DFT results

Compound  Symmetry  System  Theory  Remark  Result
amorphous HfO2 on amorphous In2O3  -  In atom (bonded to 5 O at 2.08 to 2.18 Å; 2.5 Å from the defect's centre; 1.3 Å into the amorphous In2O3 from the interface) at an O vacancy with 2 N in place of 2 O beside it (charge +6; 1.3 Å into the amorphous In2O3 from the interface) in a stack  r²SCAN ΔSCF on HSE06 geometries  atoms' shifts narrowly missed their lab check; one small model of the interface; includes a wider rearrangement of the stack; an unsure alignment; atoms move off their sites  indium 3d binding energy minus its average over the interior of the amorphous In<sub>2</sub>O<sub>3</sub> lacking the defect 0.33 eV
Be-doped AlAs (F-43m, 6.8×10²⁰ cm⁻³, 3.12% of Al sites substituted)  -  periodically repeated neutral dopants, lattice constants fixed at the undoped r2SCAN values, no SOC  TASK on r²SCAN geometries  not checked against measurements  number of free holes per dopant atom 1
O_i near the HfO<sub>2</sub>/SiO<sub>2</sub>/Si<sub>0.5</sub>Ge<sub>0.5</sub>(001) interface (Si<sub>0.5</sub>Ge<sub>0.5</sub> strained to Si)  -  in amorphous SiO<sub>2</sub>, 0.1 Å from interface 1, where the upper (001) face of Si<sub>0.5</sub>Ge<sub>0.5</sub> meets SiO<sub>2</sub>, in charge state 0 bonded to 2 Si, in charge state -2 to 2 Si  TASK  one site in one model; the defect moves or rebonds away from this site; not converged with the cell's size; the same calculation in HSE06 missed its lab check  spacing of the (q/q−1) and (q+1/q) charge transition levels, U_eff = ε(q/q−1) − ε(q+1/q), at q = -1 -0.88 eV
tetragonal (P42/nmc) Hf0.5Zr0.5O2 with Sc on 3.12% of the cation sites and H on 1.56% of the anion sites  -  stress-free, one quasi-random Zr16Hf15ScO63H cell  DFT (r2SCAN)  the same calculation in r2SCAN+rVV10 missed its lab check  energy relative to the polar orthorhombic Pca2_1 phase 54.0 meV per formula unit
hydrogen interstitial defect in amorphous In-Sn-Zn oxide of metal composition In:Sn:Zn = 4:1:1  -  150-atom model no. 6  HSE06 + transition-state theory with r²SCAN prefactors  a learned potential made the glass; the activation energy is too high, to judge by measurements on In-Ga-Zn oxides  Arrhenius E<sub>a</sub> of defect diffusivity D, charge +1, 100–400 °C 1.40 eV; common logarithm of the pre-exponential diffusion constant D₀ in cm² s⁻¹, charge state +1, 100 to 400 °C -1.2
low-cristobalite SiO<sub>2</sub> (101) facet terminated by single silanols at 4.9/nm²  -  adsorbed product of the step W(CO)6 → W(CO)5* + CO, adsorbed at an areal density of 0.61/nm²  r²SCAN on r²SCAN+rVV10 geometries  the product may have lower forms  adsorbate-induced vacuum level shift relative to the adsorbate-free surface 0.31 eV
oxygen interstitial defect in amorphous In-Ga-Zn oxide of metal composition In:Ga:Zn = 2:1:2  -  at a site where it rests at charge 0 as a peroxide ion, with O bonded to Ga at 1.97 Å, In at 2.24 Å, and O bonded to Zn at 1.98 Å, Zn at 2.00 Å, Zn at 2.43 Å, Fermi level at the conduction band minimum, against ½O2  hybrid DFT (HSE06)  a learned potential made the glass; not checked against measurements, and a related check on crystals missed; one site in one model; includes a lasting rearrangement of the glass  formation energy at charge 0 0.80 eV
cubic carbon (C)  Fd-3m  substitutional Zr on the C site at the (111) intrinsic stacking fault, charge state 0  PBEsol on rescaled r²SCAN geometries (VASP)  not checked against measurements; a lower structure may be missing  E<sub>seg</sub> at the site nearest the fault plane, negative for binding -0.779 eV